Simulation summary

When a shorted capacitor of polar (Pca21) Hf0.5Zr0.5O2 (111) between Ru(0001) electrodes (6 cation planes thick, ordered alloy, hcp Ru strained to fit the film, abrupt single-domain model, polarization counted from cubic fluorite, polarized from bottom to top, with one O vacancy just under cation plane 6 from the bottom (by its place in the cubic fluorite), on a site that is threefold in the bulk, one per 45 Å², neutral cell, planes counted from the interface that the polarization points away from) is calculated with r2SCAN+rVV10 (remark: not checked against measurements), the density of states at the Fermi level in cation plane 1 is 0.091 per eV per cation, the density of states at the Fermi level in cation plane 2 is 0.0055 per eV per cation, the density of states at the Fermi level in cation plane 3 is 0.00032 per eV per cation, the density of states at the Fermi level in cation plane 4 is 0.00070 per eV per cation, the density of states at the Fermi level in cation plane 5 is 0.012 per eV per cation and the density of states at the Fermi level in cation plane 6 is 0.15 per eV per cation.
When a shorted capacitor of tetragonal (P4mm) BaTiO3 (001) between Ir(001) electrodes (17 cation planes thick, ending in TiO2, fcc Ir strained to fit the film, abrupt single-domain model, planes counted from the interface that the polarization points away from) is calculated with r2SCAN+rVV10 (remark: not checked against measurements), the density of states at the Fermi level in cation plane 1 is 0.14 per eV per cation, the density of states at the Fermi level in cation plane 2 is 0.0055 per eV per cation, the density of states at the Fermi level in cation plane 3 is 0.010 per eV per cation, the density of states at the Fermi level in cation plane 4 is 0.00016 per eV per cation, the density of states at the Fermi level in cation plane 5 is 0.0016 per eV per cation and the density of states at the Fermi level in cation plane 6 is 3.6e-05 per eV per cation.